Simulation summary

Within r2SCAN+rVV10, F-adsorbed GaN(101̄0) (θ = 8.1 F/nm², initially adsorbate-free surface) (0.99 nm^2 surface supercell) (remark: a rebuilt layer, which a real surface needn't reach) is found to have a highest occupied level of the slab's upper half (relative to vacuum) of -7.28 eV and a lowest unoccupied level of the slab's upper half (relative to vacuum) of -4.60 eV. Within HSE06//r2SCAN+rVV10, initially clean Si(111)-(2×2) adatom–rest-atom surface after adsorption of 11.7 Cl atoms per nm² (1.53 nm^2 surface supercell) (remark: a rebuilt layer, which a real surface needn't reach; r2SCAN+rVV10 missed its lab check on level shifts) is found to have a highest occupied level of the slab's upper half (relative to vacuum) of -6.50 eV and a lowest unoccupied level of the slab's upper half (relative to vacuum) of -4.86 eV. a restructured bare (001) surface of monoclinic ZrO₂ following exchange of 2.8 oxygen atoms per nm² for 2 Cl apiece (1.07 nm^2 surface supercell) was studied in HSE06//r2SCAN+rVV10 (remark: a rebuilt layer, which a real surface needn't reach), where its highest occupied level of the slab's upper half (relative to vacuum) equals -8.74 eV and its lowest unoccupied level of the slab's upper half (relative to vacuum) equals -3.58 eV. Within r2SCAN+rVV10, pristine a-Al₂O₃ after substitution of S for 5.4 O/nm² (1.11 nm^2 surface supercell) (remark: a rebuilt layer, which a real surface needn't reach; one patch of a glass that a learned potential made) is found to have a highest occupied level of the slab's upper half (relative to vacuum) of -6.93 eV and a lowest unoccupied level of the slab's upper half (relative to vacuum) of -3.94 eV.